{"formula": "Sc5Pt4Li intermetallic", "sg": "P4/mmm, #123", "case": "under biaxial strain of -0.8% in the (001) plane", "xc": "vdW-DF2", "N(E) within ~0.2 eV of EF [states/eV per atom]": 0.801}
{"formula": "Ba3Ga2Ge2", "sg": "Immm", "case": "on the lattice of Ba3Al2Ge2", "xc": "hybrid DFT (HSE06)", "N(E) within ~0.2 eV of EF [states/eV per atom]": 0.282, "Hill-averaged shear modulus GH [GPa]": 23.83, "polycrystalline Young's modulus (Hill) [GPa]": 57.29, "Poisson's ratio νH in the Hill approximation": 0.202, "polycrystalline longitudinal elastic wave velocity vl [km/s]": 3.520, "polycrystalline shear wave velocity [km/s]": 2.150}
{"formula": "nickelous oxide", "sg": "Fm-3m, #225", "case": "under biaxial strain of +0.8% in the (001) plane", "xc": "DFT-PBEsol", "remark": "not the ground state", "N(E) within ~0.2 eV of EF [states/eV per atom]": 0.883, "average electron speed at the Fermi level [10⁵ m/s]": 3.598, "spin polarization around the Fermi energy [%]": -20.75, "maximum atom-resolved spin moment [μB]": 0.950, "observed": "unstrained NiO (rock salt, Fm-3m): ordered moment 2 μB (for Ni)"}
{"formula": "Ir7Pd2 intermetallic", "sg": "P-62m, #189", "xc": "DFT-PBEsol", "N(E) within ~0.2 eV of EF [states/eV per atom]": 1.302, "Hill-averaged shear modulus GH [GPa]": 86.58, "polycrystalline Young's modulus (Hill) [GPa]": 238.8, "C11 [GPa]": 455.8, "C12 [GPa]": 338.2, "C13 [GPa]": 189.3}
{"formula": "Mo3Co2Cu3 intermetallic", "sg": "R32, #155", "xc": "SCAN", "remark": "doubtful: a missing or small moment may come from starting with too little spin, or none", "N(E) within ~0.2 eV of EF [states/eV per atom]": 0.948}
{"formula": "PdAuAg2Sn6 intermetallic", "sg": "P2, #3", "case": "ε_[100] = -0.8%, uniaxial", "xc": "DFT (r2SCAN)", "N(E) within ~0.2 eV of EF [states/eV per atom]": 0.373, "E_strained − E_unstrained [meV per atom]": 0.233, "axial stress under uniaxial loading (tensile positive) [GPa]": -0.300}
{"formula": "gadolinium palladium silicide GdPd2Si2", "sg": "I4/mmm, #139", "xc": "hybrid DFT (HSE06)", "N(E) within ~0.2 eV of EF [states/eV per atom]": 0.355, "spin polarization around the Fermi energy [%]": -5.77, "maximum atom-resolved spin moment [μB]": 7.098}
{"formula": "IrPt3 intermetallic", "sg": "Pm-3m, #221", "xc": "DFT (r2SCAN)", "remark": "doubtful", "N(E) within ~0.2 eV of EF [states/eV per atom]": 1.481, "average electron speed at the Fermi level [10⁵ m/s]": 3.381}
{"formula": "NiIr2Cu3 intermetallic", "sg": "Pmmm, #47", "xc": "rMS-RPBEl", "N(E) within ~0.2 eV of EF [states/eV per atom]": 0.915}
{"formula": "indium magnesium antimonide InMgSb", "sg": "R3m, #160", "case": "under biaxial strain of -3.6% in the (0001) plane", "xc": "DFT-PBEsol", "N(E) within ~0.2 eV of EF [states/eV per atom]": 0.347, "E_strained − E_unstrained [meV per atom]": 12.52, "average in-plane stress (tensile positive) [GPa]": -2.218}
{"formula": "SbPS", "sg": "P4/nmm, #129", "xc": "DFT (r2SCAN)", "N(E) within ~0.2 eV of EF [states/eV per atom]": 0.237}
{"formula": "1T-hafnium(IV) telluride", "case": "ε_[11-20] = -1.6%, uniaxial", "xc": "HSE06+D3(BJ)", "N(E) within ~0.2 eV of EF [states/eV per atom]": 0.117}
{"formula": "MnTe2", "sg": "P-3m1", "xc": "r²SCAN+rVV10", "N(E) within ~0.2 eV of EF [states/eV per atom]": 0.401, "average electron speed at the Fermi level [10⁵ m/s]": 6.191, "spin polarization around the Fermi energy [%]": 65.83, "maximum atom-resolved spin moment [μB]": 3.679, "energy relative to the R-3m phase [meV per atom]": -6.04, "observed": "MnTe2 (pyrite, Pa-3): ordered moment 5 μB (for Mn)"}
{"formula": "Hf5Bi4 intermetallic", "sg": "I4/m, #87", "case": "under biaxial strain of -0.8% in the (001) plane", "xc": "hybrid DFT (HSE06)", "N(E) within ~0.2 eV of EF [states/eV per atom]": 0.765, "E_strained − E_unstrained [meV per atom]": 1.371, "average in-plane stress (tensile positive) [GPa]": -0.934}
{"formula": "rhodium palladium arsenide RhPdAs", "sg": "P-62m, #189", "xc": "hybrid DFT (HSE06)", "N(E) within ~0.2 eV of EF [states/eV per atom]": 0.174}
{"formula": "Ti2WCr2Mo intermetallic", "sg": "C2/m, #12", "xc": "DFT-PBEsol", "N(E) within ~0.2 eV of EF [states/eV per atom]": 0.555}